Computed values

At the HSE06 level, ZrHfCN in I-4m2 shows a computed band gap of 0.0 eV.
At the r2SCAN level, InSnI3 in C2/m shows a ΔHf of -0.7 eV/atom.
At the PBEsol level, YGaO2S in P4mm shows a static εr of 12.
According to optPBE-vdW, ScIn in P4/mmm has a volume per atom of 23 Å³/atom.
At the r2SCAN level, K2CaIBr3 in Cm (+2% uniaxial strain along [010]) shows a volume per atom of 35 Å³/atom.
According to HSE06+BSE, ZrCl4 in I-42m has an Eb (lowest direct exciton) of 2.666 eV, an optical gap (lowest bright exciton) of 3.503 eV and a n at 589 nm including e–h interaction of 1.804.
According to r2SCAN, Rh2CuV in Fm-3m (on the lattice of Rh2CuPb) (remark: without LO-TO splitting) has a highest phonon wavenumber at q = 0 (without LO–TO splitting) of 154 cm^-1.
At the HSE06 level, B3AlN3As in Cm shows a ΔHf of -0.6 eV/atom.